near-interfacial (V_O + NH) defect in a-SiO2/a-InGaZnO4 heterostructure model 2, 2.3 Å into the amorphous InGaZnO4 from interface 1 | HSE06 (remark: one site in one model; the passivant doesn't stay bonded at the defect) | net spin moment (charge state +1): 1 μB | largest Hirshfeld spin of one atom, on N (charge state +1): 0.80 μB
Ti-segregated Ru(0001)/3C-SiC(111) coincidence interface, Si-terminated, one solute atom per 0.76 nm², matched at 4:3 surface cells, rotated by 30°, SiC strained by 1.4% and 1.4% | PBEsol (remark: the same calculation in r2SCAN missed its lab check; an idealized interface, with no sites tried inside the SiC; a lower, rearranged form on a fracture surface isn't counted) | Rice-Wang change in the work of separation per solute atom (negative if embrittling) (solute on the Ru fracture surface): 0.54 eV
gaseous In(NMe2), name: (dimethylamido)indium | ωB97M-V//ωB97X-D3(BJ) (remark: not checked against measurements) | vertical ionization energy: 7.39 eV | adiabatic ionization energy: 6.85 eV | vertical electron affinity: 0.04 eV
CH3C(CH2)CH3(ads) on RuAl(100) with Al termination | detailed balance with unit sticking on rev-vdW-DF2 (remark: this method missed its lab check on binding energies) | log10 of the desorption rate constant in s⁻¹ (200 °C): 8.7 | log10 of the desorption rate constant in s⁻¹ (300 °C): 10.2 | log10 of the desorption rate constant in s⁻¹ (400 °C): 11.2